{"compound": "Ca₃CuN₂O", "space_group": "P4/mmm", "system": "+2% strain applied along the [001] axis", "method": "HSE12s", "theoretical bandgap energy [eV]": 0.00}
{"compound": "FeO2I", "space_group": "C2/m", "method": "DFT (r2SCAN)", "length of lattice vector a [angstrom]": 5.962, "unit-cell parameter b [angstrom]": 3.191, "c [angstrom]": 6.709, "crystal density [g/cm3]": 6.210, "average distance from each atom to its closest neighbor [angstrom]": 2.089, "angle β between the conventional lattice vectors a and c [deg]": 115.9}
{"compound": "HgS", "space_group": "P6₃/mmc", "method": "MS0", "remark": "doubtful: it relaxed to a cell whose proportions differ from the given one's by over 8%", "enthalpy of formation [eV per atom]": -0.07, "lab value": "HgS (P3121): formation enthalpy = -58.2 kJ/mol (298 K, red form)"}
{"compound": "Pt2NiCuAl6", "space_group": "P3m1", "method": "MACE-MPA-0 (machine-learned potential)", "lowest Γ-point phonon frequency excluding acoustic modes (imaginary reported as negative) [cm⁻¹]": 78.75}